compound & case & method & remark & ¹⁷O C_Q [MHz] \\
\hline
amorphous InGaZnO4 of low density (5.53 g/cm³) & O atom (bonded to 2 In and 1 Zn at 1.88 to 2.13 Å), defect-free, quenched sample 8 & LAK on r2SCAN geometries & such values missed their lab check; a learned potential made the glass & 4.66 \\